Q: What does PBEsol+D3 give for a sheet of InGaSSe (two layers, turned 180°, Se over S) (remark: doubtful)?
A: The electron affinity is 4.5 eV.

Q: What does hybrid DFT (HSE06) give for a sheet of WSe2 (two layers, parallel, Se over W) (remark: doubtful)?
A: The electron affinity is 3.5 eV.

Task: estimate the DFT (LDA) result for a two-dimensional crystal of MoSe$_2$ (parallel-stacked bilayer, Se on top of Se).
Answer: electron affinity 4.1 eV